Crystal  Symmetry  Method  Remark  net magnetic moment μ [μB/atom]
Ca3N2  C2/m  r²SCAN  -  0.00
La16In14SnRuO48  P-1  HSEsol  -  0.00
MgIn10Se10S6  #166  r2SCAN+rVV10  -  0.00
Mo9O23F8  Cm  r2SCAN+U+rVV10  -  0.00
Li3Pr4ScMo8O32  #5  r2SCANh  4f moments left out; the magnetic order is undecided  0.04
Ca5Mn2O8  Immm  r2SCAN+U  -  0.00
K8Sr9Sn7HCl38F  P1  r2SCAN+rVV10  -  0.00
KNbS2  #194  r²SCAN  -  0.00
La9C56  C2/m  GGA-PBEsol  -  0.00
Sr5Sn2O9  #136  r²SCAN  -  0.00
Sr2IrGa3  P-6m2  r²SCAN  -  0.00
SrLa12Sn2TcO24  R3  r²SCAN  the magnetic order is undecided  0.07